Crystal; Case; Method; Remark; ΔE_seg for the lowest-energy segregation site, bulk NiAl substitutional reference (negative = attractive) [eV]
P substituting for Ni at the Σ5 (310)[001] symmetric tilt grain boundary in CsCl-type NiAl; one solute atom per 0.78 nm²; r²SCAN; "not checked against measurements; the solute relaxes over 1 Å off that site"; -2.16